Calculated properties

Crystal  Space group  Case  Theory  Cell volume per atom [Å³ per atom]
NaBiS2  #166  started as R-3m  LDA  22.8
Sn2Ge5Se7  R-3m  +1.5% biaxial strain in the (0001) plane  MACE-MPA-0 (machine-learned potential)  24.3